Within r2SCAN+U, Mg7NiMn6O14 (R-3, No. 148) is found to have a formation energy from the elements of -2.44 eV per atom.